At the LAK level, zinc-site arsenic (site 2 of 3) in Zn₂SiO₄-V (1 in 8) shows a computed widest gap near the Fermi level of 3.034 eV and a computed gap between filled and empty levels of 0.000 eV. As measured, undoped Zn2SiO4 (willemite, R-3) has a band gap of 5.4 eV.
According to HISS, the (010) surface of Ti₆RuCu₅ (Cmm2) (19.6 Å film) has a computed band gap of 0.0 eV.
According to SevenNet-0 (machine-learned potential), a neutral silicon vacancy in Sr₅Si₂Bi (I4/mcm) (32-atom cell, from the pure elements) has a formation energy of 1.2 eV.
At the hybrid DFT (HSE06) level, titanium-site lithium in 1T-TiS₂ (P3̄m1) (1 in 9) shows a computed widest gap near the Fermi level of 0.658 eV and a computed gap between filled and empty levels of 0.000 eV. Experimentally, undoped TiS2 (P-3m1) has a band gap of 0.2 eV (approximate, degenerate semiconductor).
At the DFT (r2SCAN) level, the (100) surface of ordered GaP₀.₆Sb₀.₄ (Imm2) (8.1 Å film) shows an ionization potential of 5.2 eV.
According to DFT (PBEsol), the (110) surface of TlPS₃ (Immm) (5.1 Å film) has an ionization potential of 5.7 eV.
According to hybrid DFT (HSE06), the (110) surface of In4SnTe5 (I4/mmm) (12.4 Å film) has a work function of 4.4 eV.
According to hybrid DFT (HSE06), titanium-site lutetium (11-fold site) in Ti₂Sn (P6₃/mmc) (1 in 24) has a substitution energy of 0.7 eV.
According to DFT (PBEsol), neutral interstitial carbon in Fe₃GaSi₂ (P6/mmm) (36-atom cell, from the pure elements) has a formation energy of 2.4 eV.
At the LDA+SOC level, the (010) surface of Hf₄Zr₂CN₅ (C2/m) (9.6 Å film) shows a density of states within about 0.2 eV of the Fermi level of 0.391 states/eV per atom.
According to r2SCAN+rVV10, a neutral aluminum vacancy in Co₂AlGe (P4/mmm) (32-atom cell, from the pure elements) has a formation energy of 1.7 eV.
According to DFT (LDA), Sr₅N₂S₂ (C2/m) has an electron effective mass of 0.27 m_e.